{"compound": "underdense amorphous InGaZnO4 of density 5.53 g/cm³", "system": "O atom (neighbours Ga at 1.83 Å (which has 4 O), Ga at 1.92 Å (4 O), In at 2.06 Å (5 O); 1.38 Å from the defect) at an O vacancy (charge +2; the missing O was bonded to 1 In, 2 Ga and 1 Zn; nearest metals Ga at 2.1 Å, Ga at 2.2 Å, In at 2.5 Å, Zn at 2.8 Å and Ga at 3.7 Å), 1 eV broadening, energies calibrated against the measured ZnO peak", "method": "r²SCAN with half a core hole", "remark": "not checked against measurements; a learned potential made the glass", "X-ray absorption cross-section σ at O K-edge peak 1 of 4 [Mb]": 0.92, "O K-edge XAS intensity at the top of peak 2 of 4 (as a cross section) [Mb]": 1.00, "peak absorption cross section σ_peak at the oxygen K edge (3rd peak out of 4) [Mb]": 0.63, "O K-edge absorption cross section at the 4th of 4 peaks [Mb]": 0.58}